{"compound": "OSiMe3- and OH-terminated amorphous SiO2 (2.1 and 2.1 per nm², respectively)", "system": "Hf atom (in C4H13HfO4; bonded to 4 O, and to 2 O of the surface) of reacted Hf(OMe)4 (turned into C4H13HfO4 (with H from the slab, on O)), adsorbed at an areal density of 0.69/nm²", "method": "HSE06 ΔSCF on r²SCAN+rVV10 geometries", "remark": "its lab check passed, but had no case like this; one small patch, and a learned potential made the glass; the surface is metastable, as it has a lower form; its calibration, in a metal, may not carry over; other products may be lower; less sure for a transition metal in a compound", "BE(Hf 4f7/2) relative to E_vac of the surface prior to adsorption (single-line experimental calibration) [eV]": 20.80}
{"compound": "hydroxylated monoclinic HfO2(-111), with 2.3 terminal OH and 2.3 bridging OH per nm²", "system": "surface Hf atom (bonded to 6 O, and to N of the adsorbate; 1.5 Å below the adsorbate-free surface's top heavy atom) beside the adsorbed product of the step O-H* + O-Zr(NMe2)3* → (O)2Zr(NMe2)2* + HNMe2 (earlier: Zr(NMe2)4 binds at O-H and loses NMe2 as HNMe2), coverage 0.76 per nm²", "method": "r²SCAN ΔSCF on r²SCAN+rVV10 geometries", "remark": "its lab check passed, but had no case like this; its calibration, in a metal, may not carry over; the product may have lower forms; less sure for a transition metal in a compound", "BE(Hf 4f7/2) relative to E_vac of the surface prior to adsorption (single-line experimental calibration) [eV]": 21.25}
{"compound": "bare MgO(100)", "system": "Hf atom (in a molecule with no bond to the surface; bonded to 3 N and 5 C) of intact adsorbed HfCp(NMe2)3, coverage 0.71 per nm²", "method": "PBEsol ΔSCF on r²SCAN+rVV10 geometries", "remark": "its lab check passed, but had no case like this; its calibration, in a metal, may not carry over; less sure for a transition metal in a compound", "BE(Hf 4f7/2) relative to E_vac of the surface prior to adsorption (single-line experimental calibration) [eV]": 20.55}